When Zr2Co4Ga3 (Cmce) is calculated with r²SCAN, the formation energy per atom is -0.32 eV/atom. We ran r²SCAN on EuAgMo2O8 (I-4) and found that its closest Mo–O contact distance is 1.78 Å, its closest Eu–O contact distance is 2.43 Å and its closest Ag–O contact distance is 2.49 Å. When La2 Np1 Te6 Tl3 (No. 12) is calculated with r²SCAN+rVV10, the average Bader charge of Tl is 0.49 e, the average Bader charge of La is 1.72 e, the average Bader charge of Np is 1.66 e and the average Bader charge of Te is -1.09 e. When Sr2NiAuP2 (P-6m2) is calculated with r²SCAN, the abs. cross section per particle volume (small sphere in water, 400–700 nm) is 20 μm²/μm³ and the abs. cross section per particle volume (small sphere in water, 700–1350 nm) is 9.3 μm²/μm³.